Calculated properties

| compound | space group | theory | result |
|---|---|---|---|
| SrPd3Ga2 | P6/mmm | DFT-r2SCAN | shear modulus 53 GPa; Young's modulus 137 GPa |
| K₂CuVSe₄ | Fddd | DFT-r2SCAN | static permittivity that screens a point charge 8.7 |
| TaBeZn (211) | Imma | DFT-r2SCAN | work function 4.18 eV |
| Sr₂BeO₃ | Cmce | DFT-r2SCAN | volume 13.3 Å³/atom |